First-principles data

amorphous HfO2 (6.7 OH per nm²) after substitution of F for OH at 6.7 per nm², recoil ejection of HfF from the surface, kick along the outward normal to the group HfF as a whole, which has 2 Hf-O and 3 Hf-F bonds to the surface and whose Hf lies 1.90 Å below the highest atom, 1.19 nm² cell at 0 K, one trajectory after a recoil of 16.91 eV, the departing fragment being the kicked atoms with any ligands that hung on them, less any that have broken away; r2SCAN molecular dynamics (remark: a learned potential made the glass); rise of the departing fragment at 173.86 fs 3.53 Å; rise of the departing fragment at 222.71 fs 4.00 Å